Computed values

compound  symmetry  theory  average imaginary part of the interband relative permittivity (800–2500 nm)
MgPt12In3  P4/mmm  r²SCAN  32
ScNiSn  #62  r²SCAN  21
Y8As3PS3  #166  r²SCAN  16
Ac2H5  #141  r²SCAN  3.2
Nb6Si5  #72  r²SCAN  43
Ca2Rh5Ga2Ge  P4/mbm  r²SCAN  29
Ba3CaPt8  #160  r²SCAN  23
Hf4InGaP2  #187  r²SCAN  33
Er5Tl3  #193  r²SCAN  28
TaV2Ir  P42/mmc  r²SCAN  61
Hf5MoRu4  #123  r²SCAN  26
Ba3Au4Sb4  #12  r2SCAN+rVV10  19
Sc6As3P2S  #12  r²SCAN  4.8
La5Sn2OSe  #123  r2SCAN+rVV10  19
HfPtAl  P-62c  r²SCAN  25
Sc3SnN  #65  r²SCAN  20